Calculated properties

HfYAs2 in R-3m, no. 166
functional: DFT-r2SCAN
optical reflectivity R at 450 nm: 39 %
optical reflectivity R at 550 nm: 34 %
optical reflectivity R at 633 nm: 31 %
optical reflectivity R at 650 nm: 30 %

La2Pd4Pt2Si in I4/mmm
functional: DFT-r2SCAN
optical reflectivity R at 450 nm: 45 %
optical reflectivity R at 550 nm: 46 %
optical reflectivity R at 633 nm: 52 %
optical reflectivity R at 650 nm: 53 %

Sr2NiIrIn4 in Amm2
functional: DFT-r2SCAN
optical reflectivity R at 450 nm: 46 %
optical reflectivity R at 550 nm: 47 %
optical reflectivity R at 633 nm: 53 %
optical reflectivity R at 650 nm: 55 %

Mg4Sc5 in P63/mcm, no. 193
functional: DFT-r2SCAN
optical reflectivity R at 450 nm: 46 %
optical reflectivity R at 550 nm: 54 %
optical reflectivity R at 633 nm: 53 %
optical reflectivity R at 650 nm: 52 %

Bi3Pd12Te in P4/mmm, no. 123
functional: DFT-r2SCAN
optical reflectivity R at 450 nm: 62 %
optical reflectivity R at 550 nm: 64 %
optical reflectivity R at 633 nm: 66 %
optical reflectivity R at 650 nm: 65 %

ordered Mg0.8Zn0.2Pt3 in P4/mmm, no. 123
functional: DFT-r2SCAN
optical reflectivity R at 450 nm: 66 %
optical reflectivity R at 550 nm: 67 %
optical reflectivity R at 633 nm: 63 %
optical reflectivity R at 650 nm: 64 %

Al3AuSc3Ge2 in P-62m, no. 189
functional: DFT-r2SCAN
optical reflectivity R at 450 nm: 53 %
optical reflectivity R at 550 nm: 52 %
optical reflectivity R at 633 nm: 49 %
optical reflectivity R at 650 nm: 49 %

Ca2NiZn3Ga4 in P-4m2
functional: DFT-r2SCAN
optical reflectivity R at 450 nm: 53 %
optical reflectivity R at 550 nm: 58 %
optical reflectivity R at 633 nm: 68 %
optical reflectivity R at 650 nm: 68 %